{"compound": "potassium lanthanum chromium oxide (KLaCrO3)", "space_group": "Imm2", "method": "MACE-MPA-0 (machine-learned potential)", "remark": "not the ground state", "volume [Å³/atom]": 15.7}
{"compound": "calcium gallium silicide (CaGa2Si2)", "space_group": "P4mm", "method": "PBEsol", "density [g/cm³]": 3.333, "mean distance to the nearest neighbour [Å]": 2.637, "lattice constant a [Å]": 4.077, "lattice constant c [Å]": 7.063, "mean distance from the Ga site to its 10 nearest neighbours [Å]": 2.844}